HfLi2N2 (space group P-3m1)
functional: r2SCAN
net magnetic moment: 0.00 μB/atom